Simulation summary

SrMgCu10 (Pmmm) by r²SCAN => crystallographic density Dx 7.09 g/cc, decomposition energy ΔEd (compound minus competing phases) 29 meV/atom, cohesive energy (E_coh) 3.57 eV/atom, electronic density of states at the Fermi level N(EF) 0.30 per eV per atom
Ni2FeSbO6 (R3) by r2SCAN+U (remark: without LO-TO splitting) => highest-frequency Γ mode without LO–TO splitting 665 cm-1